Calculated properties

Hf at the coincidence interface of Mo(110) with Ru(0001) (most stable site, one solute atom per 1.05 nm², matched at 15:16 surface cells, rotated by 24.7°, Ru strained by 3% and 0.9%) was studied in r2SCAN (remark: an idealized interface, with no sites tried inside the Ru), where its minimum Hf-Ru distance from the solute equals 2.62 angstrom, its minimum Hf-Mo distance from the solute equals 2.78 angstrom, its atoms-in-molecules (AIM) charge of the Hf solute atom equals 1.35 e and its Voronoi polyhedral volume of the Hf solute atom equals 16.7 Å³.